{"formula": "Cp adsorbed on Si-terminated HfSi(210) (axes b < c < a)", "xc": "rev-vdW-DF2", "shortest C–Hf bond length between adsorbate and surface [Å]": 2.49, "longest C-C bond length in the adsorbate [Å]": 1.43}